Calculations on the reaction O-TaCl4* + AlHMe2 → O-TaHCl3* + AlMe2Cl (ligand swap with a co-reactant; following O-H* + TaCl5 → O-TaCl4* + HCl; the grafted Ta is bonded to one O and one OH of the surface) on α-cristobalite SiO2(101) terminated by 4.9 non-geminal single silanol groups per nm² (1.63 nm² cell) with ωB97M-V//r2SCAN+rVV10 (remark: not checked against measurements) yield an E(separated products) − E(separated reactants) of -0.45 eV, an E(separated products, best site found) − E(separated reactants) of -0.50 eV, a reaction energy ΔE, separated reactants → adsorbed products (before desorption) of -1.63 eV and an E_des of the gaseous product of 1.18 eV.
With r2SCAN, we obtain for Ga migration by the vacancy mechanism in NbC (Fm-3m) (on C's site, paired with a vacancy of C) (remark: not checked against measurements) a binding energy of the solute–vacancy pair (positive values mean binding) of -0.03 eV.
Calculations on an O atom (of a hydroxyl; neighbours Zn at 2.07 Å (which has 4 O), Zn at 2.07 Å (4 O), Zn at 2.07 Å (4 O); H at 0.987 Å; 0.99 Å from the defect) at interstitial H (charge +1; as a hydroxyl; nearest metals Zn at 2.3 Å, Zn at 2.3 Å, Zn at 2.6 Å, Zn at 2.9 Å and In at 3.0 Å) in a-InZnO (In:Zn = 1:1) with LAK with a full core hole on r2SCAN geometries (remark: such values missed their lab check; a learned potential made the glass) yield an oxygen K-edge absorption threshold shift ΔE relative to the same atom in the absence of the defect of 1.85 eV and an O K-edge absorption centroid shift relative to the same atom without the defect of 0.96 eV.
Calculations on S on O's site next to Sn on Hf's site in monoclinic HfO2 (P21/c) (in its lowest form at each charge) with DD-r2SCAN (remark: not checked against measurements) yield a relaxation volume of the defect with charge 0 of 7.4 Å3, a slope of the defect formation energy versus biaxial strain in the (001) plane (tensile positive) for charge state 0 of -220 meV/% and a strain coefficient of the formation energy for uniaxial stress along [100], tension positive, charge state q = 0 of -36 meV/%.